Computed values

Q: What does HSE06 give for a neutral Pt-on-Pd antisite in PtPdF5 in C2/c (28-atom cell)?
A: The density of states within about 0.4 eV of the Fermi level is 0.032 states/eV per atom.

Q: What does MS-PBEl give for a nickel atom occupying an aluminum lattice site (Ni_{Al}) in cubic MoAl₁₂ in No. 204 (doped with 4.17% nickel)?
A: The density of states within about 0.4 eV of the Fermi level is 0.449 states/eV per atom.

Q: What does r2SCAN give for a tin atom occupying an antimony lattice site (Sn_{Sb}) (5-fold site) in tetragonal Sr₂MgIr₄Sb₃ in No. 115 (sublattice concentration 1/12)?
A: The density of states within about 0.4 eV of the Fermi level is 0.473 states/eV per atom.

Task: estimate the r2SCAN result for orthorhombic Zr₄Fe₂As₃ in No. 38.
Answer: bulk modulus 137 GPa

Task: estimate the r2SCAN+SOC result for the neutral nitrogen vacancy (V_{N}) (site 3 of 3) in tetragonal Hf₄ZrC₂N₃ in No. 107 (50 atoms per supercell, pure elements as reference) (remark: doubtful: it includes the strain energy of another functional's geometry).
Answer: defect formation energy 3.57 eV

Task: estimate the HSE06 result for tetragonal Mg₅Se₄Te in No. 119.
Answer: energy of formation -1.33 eV per atom

Q: What does r2SCAN+SOC give for a tungsten atom occupying a hafnium lattice site (W_{Hf}) in tetragonal HfRuGa₅ in No. 123 (sublattice concentration 1/4)?
A: The substitution energy is 2.94 eV.

Q: What does WC give for the neutral zirconium vacancy (V_{Zr}) (17-fold site) in hexagonal Zr₅BSn₃ in No. 193 (36 atoms per supercell, pure elements as reference) (remark: doubtful: it includes the strain energy of another functional's geometry)?
A: The defect formation energy is 4.66 eV.

Q: What does HSE06 give for orthorhombic PuOsB₄ in No. 65 (remark: not the ground state)?
A: The net moment is 0.84 μB per atom.

Task: estimate the r2SCAN result for an arsenic atom occupying a bismuth lattice site (As_{Bi}) in monoclinic Au₃Sn₂Bi₂ in No. 12 (doped with 25% arsenic).
Answer: lattice constant a 12.80 Å, lattice constant b 4.344 Å, lattice constant c 7.418 Å, mean distance from the doped site to its 5 nearest neighbours 2.760 Å and change in volume per atom -4.258 %

Q: What does r2SCAN+rVV10 give for monoclinic MgZnSSe in No. 6?
A: The calculated widest gap near the Fermi level is 2.472 eV and the calculated gap between filled and empty levels is 2.472 eV.

Task: estimate the HSE06 result for a gold atom occupying a palladium lattice site (Au_{Pd}) in Heusler ScPd₂In in No. 225 (sublattice concentration 1/16).
Answer: density of states within about 0.4 eV of the Fermi level 0.395 states/eV per atom